Calculated properties

Calculations on the (010) surface of Zr2Ti2VN5 in Immm (8.8 Å thick layer) with PET-OMat-S (machine-learned potential) (remark: not the ground state) yield a surface energy σ of 1.09 J m-2.

Calculations on a neutral v_Hf center in HfCr2 in P63/mmc (36 atoms per supercell) with r2SCAN meta-GGA yield an average DOS within approximately ±0.4 eV of the Fermi level of 0.987 states/eV per atom.

With r2SCAN+rVV10, we obtain for Ni2Cu3Ag in Amm2 a calculated bandgap of 0.00 eV.

Calculations on a two-dimensional (2D) nanosheet of Hg2GeO4 in Fddd (1 layer thick) with PBE+D3(BJ) (remark: doubtful) yield an energy of cleavage of 0.78 J m-2.